Computed values

Q: What does r2SCAN+rVV10 give for the reaction Ru(acac)3 → C15H20O6Ru* + H* (by C-H scission; Ru(acac)3 = tris(acetylacetonato)ruthenium) on bare Cu(111) (1.48 nm² cell)?
A: The C-H distance at the transition state (a bond that the reaction breaks) is 1.59 Å and the lower bound on the transition state's imaginary frequency is 1043 cm-1.

Task: estimate the optB88-vdW//r2SCAN+rVV10 result for the reaction O-H* + ZrCl4 → O-ZrCl3* + HCl at a full inhibitor layer of aniline (bound by aniline + OH* → C6H6N* + H2O; 4.2 per nm²) on amorphous HfO2 surface with an OH density of 6.7 nm⁻² (1.19 nm² cell) (remark: not checked against measurements; one patch of a glass that a learned potential made).
Answer: transition-state energy (relative to the separated reactants) 0.57 eV, activation barrier (from the adsorbed state) 1.26 eV, shift of the transition-state energy by the inhibitor (inhibited less uninhibited surface, each at its best site) 2.05 eV, reaction energy (from the separated reactants to the adsorbed products) -0.66 eV and reaction energy (from the separated reactants to the separated products) -0.36 eV

Q: What does optB88-vdW//r2SCAN+rVV10 give for the reaction [C5H7O2]* + Mo(CO)6 → [C5H7O2]Mo(CO)5* + CO at a full inhibitor layer of acetylacetone (enol) (bound by Hacac → C5H7O2* + ½ H2; 3.4 per nm²) on clean TiN (100) facet (1.78 nm² cell) (remark: not checked against measurements; from a constrained structure, not a true saddle; its electronic state is in doubt)?
A: The activation barrier (from the adsorbed state) is 4.21 eV.

Q: What does rev-vdW-DF2//r2SCAN+rVV10 give for the reaction [C7H7N]H* + Ru(EtCp)2 → [C7H7N]Ru(EtCp)* + EtCpH (Ru(EtCp)2 = bis(ethylcyclopentadienyl)ruthenium) at a full inhibitor layer of p-toluidine (bound by toluidine → C7H8N* + ½ H2; 1.9 per nm²) on clean Ru(0001) surface (1.57 nm² cell) (remark: not checked against measurements)?
A: The transition-state energy (relative to the separated reactants) is 2.16 eV, the activation barrier (from the adsorbed state) is 2.91 eV, the reaction energy (from the separated reactants to the adsorbed products) is 2.07 eV and the reaction energy (from the separated reactants to the separated products) is 1.70 eV.

Task: estimate the r2SCAN+rVV10 result for the reaction O-[C4H12NSi]* + Mo(NMe2)4 → O-Mo(NMe2)3* + [C4H12NSi]NMe2 (Mo(NMe2)4 = tetrakis(dimethylamido)molybdenum) at a full inhibitor layer of bis(dimethylamino)dimethylsilane (bound by SiMe2(NMe2)2 + H* → SiC4H12N* + C2H7N; 2.1 per nm²), less one molecule per cell, on amorphous SiO2 with 4.1 OH per nm² (1.45 nm² cell) (remark: an unconfirmed saddle; one patch of a glass that a learned potential made; the reference layer relaxed to a lower form; the slab has a lower form).
Answer: reacting Si-N distance at the transition state 2.59 Å, reacting Mo-O distance at the transition state 3.48 Å, reacting Si-O distance at the transition state 1.72 Å and reacting Mo-N distance at the transition state 2.06 Å

Q: What does rev-vdW-DF2//r2SCAN+rVV10 give for the reaction C6H15Si* + H2 → C6H16Si + H* at a full inhibitor layer of butyl(dimethylamino)dimethylsilane (bound by SiMe2(nBu)(NMe2) + H* → SiC6H15* + C2H7N; 2.7 per nm²) on amorphous Al2O3 surface with an OH density of 7.2 nm⁻² (1.11 nm² cell) (remark: r2SCAN+rVV10 missed its lab check on layers' densities and losses; one patch of a glass that a learned potential made; the slab has a lower form)?
A: The activation barrier (from the adsorbed state) is 2.30 eV, the transition-state energy (relative to the separated reactants) is 2.25 eV, the reaction energy (from the separated reactants to the adsorbed products) is 0.93 eV, the reaction energy (from the separated reactants to the separated products) is 1.55 eV and the desorption energy of the gaseous product is 0.62 eV.

Task: estimate the rev-vdW-DF2//r2SCAN+rVV10 result for the reaction Ru(tmm)(CO)3 → Ru(tmm)(CO)2* + CO* (Ru(tmm)(CO)3 = tricarbonyl(trimethylenemethane)ruthenium) at a full inhibitor layer of (dimethylamino)trimethylsilane (bound by SiMe3(NMe2) → SiC3H9* + C2H6N*; 1.2 per nm²), less one molecule per cell, on (2×1)-O/W(110) with 1/2 ML of O at 3-fold sites (1.70 nm² cell) (remark: not checked against measurements; other bonds change too).
Answer: reaction energy (from the separated reactants to the adsorbed products) -0.40 eV

Task: estimate the transition-state theory on r2SCAN+rVV10 result for the reaction [C6H5N]H* + Ru(EtCp)2 → [C6H5N]Ru(EtCp)* + EtCpH (Ru(EtCp)2 = bis(ethylcyclopentadienyl)ruthenium) at a full inhibitor layer of aniline (bound by aniline → C6H6N* + ½ H2; 3.9 per nm²) on Mo(110), with half a layer of O in threefold hollows (2×1) (1.82 nm² cell, gas at 10 Pa) (remark: not checked against measurements; from a constrained structure, not a true saddle; the final products' energy is unknown; with estimated vibrations).
Answer: log10 of the net rate per site in s⁻¹, ignoring competing reactions (150 °C) -63.0, log10 of the net rate per site in s⁻¹, ignoring competing reactions (250 °C) -51.2 and log10 of the net rate per site in s⁻¹, ignoring competing reactions (350 °C) -43.1

Task: estimate the optB88-vdW//r2SCAN+rVV10 result for tricarbonyl(cycloheptatriene)molybdenum adsorbed on clean distorted cubic-phase TaN(100) (1.54 nm² cell) (remark: not checked against measurements; a structure isn't fully relaxed; its electronic state is in doubt; the adsorbed molecule has a nearly broken bond; the ideal slab's distortion is peculiar to this cell).
Answer: molecular adsorption energy (negative if bound) -3.39 eV